When TaAg [P4/mmm] is calculated with LAK, the electronic density of states near the Fermi level (within about 0.2 eV) is 0.773 states/eV per atom and the mean carrier speed at the Fermi energy is 5.842 10⁵ m/s.
When CaYAu$_2$Sn$_2$ [P$\bar{3}$m1] is calculated with SOGGA, the electronic density of states near the Fermi level (within about 0.2 eV) is 0.473 states/eV per atom.
When Mo$_2$Ag$_2$CuAl$_3$ [P4mm] is calculated with HSE06, the electronic density of states near the Fermi level (within about 0.2 eV) is 0.290 states/eV per atom, the Hill-averaged shear modulus G$_H$ is 62.79 GPa, the modulus of elasticity (Hill average) is 164.9 GPa, the c$_{11}$ is 203.9 GPa, the c$_{12}$ is 149.3 GPa and the c$_{13}$ is 102.2 GPa.
When HfNbGaC [P$\bar{6}$m2] is calculated with r²SCAN, the electronic density of states near the Fermi level (within about 0.2 eV) is 0.281 states/eV per atom, the Hill-averaged shear modulus G$_H$ is 110.6 GPa, the modulus of elasticity (Hill average) is 273.2 GPa, the c$_{11}$ is 312.6 GPa, the c$_{12}$ is 97.45 GPa and the c$_{13}$ is 112.3 GPa.
When W$_4$IrPt$_3$ [Fmm2] (-1.6% uniaxial strain along [010]) is calculated with PBEsol, the electronic density of states near the Fermi level (within about 0.2 eV) is 0.541 states/eV per atom, the elastic strain energy is 7.130 meV/atom and the uniaxial tensile stress (negative in compression) is -9.624 GPa.
When Mo$_2$NiPt [Pmm2] (at 2 GPa) is calculated with PBEsol, the electronic density of states near the Fermi level (within about 0.2 eV) is 0.795 states/eV per atom and the mean carrier speed at the Fermi energy is 3.362 10⁵ m/s.
We ran mBEEF on MnCo$_4$MgAl$_2$ [Pmmm] and found that its electronic density of states near the Fermi level (within about 0.2 eV) is 0.677 states/eV per atom, its degree of spin polarisation around E$_F$ is 3.95 % and its largest local spin magnetic moment μ$_{spin}$ is 3.241 Bohr magnetons.
When Ca$_2$Al$_3$Ga$_5$ [Amm2] is calculated with r²SCAN, the electronic density of states near the Fermi level (within about 0.2 eV) is 0.216 states/eV per atom.
We ran PBEsol on Pr$_2$CoCrO$_6$ [R$\bar{3}$] and found that its electronic density of states near the Fermi level (within about 0.2 eV) is 1.689 states/eV per atom, its degree of spin polarisation around E$_F$ is 99.68 % and its largest local spin magnetic moment μ$_{spin}$ is 2.088 Bohr magnetons.
We ran PBEsol+SOC on Ca$_2$Au$_3$As$_4$ [P4mm] and found that its electronic density of states near the Fermi level (within about 0.2 eV) is 0.449 states/eV per atom.
When HfAg$_4$Zn [F$\bar{4}$3m] (on the lattice of HfLi4Zn) is calculated with SOGGA, the electronic density of states near the Fermi level (within about 0.2 eV) is 0.255 states/eV per atom.
When FeIr$_2$Al$_4$ [I4/mmm] is calculated with HSE06, the electronic density of states near the Fermi level (within about 0.2 eV) is 0.180 states/eV per atom.
We ran LDA on HfFe$_4$Pt [F$\bar{4}$3m] (spins tetrahedral) and found that its electronic density of states near the Fermi level (within about 0.2 eV) is 1.635 states/eV per atom, its largest local spin magnetic moment μ$_{spin}$ is 1.450 Bohr magnetons and its total energy with respect to the ferromagnetically initialised state is 150.4 meV per Fe atom.
We ran SOGGA on SrMg$_2$La [Fm$\bar{3}$m] and found that its electronic density of states near the Fermi level (within about 0.2 eV) is 1.085 states/eV per atom, its mean carrier speed at the Fermi energy is 2.994 10⁵ m/s, its Hill-averaged shear modulus G$_H$ is 18.21 GPa, its modulus of elasticity (Hill average) is 45.14 GPa, its c$_{11}$ is 40.26 GPa and its c$_{12}$ is 23.11 GPa.
We ran vdW-DF-cx on Ba$_4$AsS$_3$ [Pm$\bar{3}$m] and found that its electronic density of states near the Fermi level (within about 0.2 eV) is 0.528 states/eV per atom.
When La$_2$Mn$_3$ZnSi$_4$ [P$\bar{4}$m2] (no spin) is calculated with PBEsol, the electronic density of states near the Fermi level (within about 0.2 eV) is 1.115 states/eV per atom and the energy referenced to the solution from a ferromagnetic initial guess is 235.6 meV per Mn atom.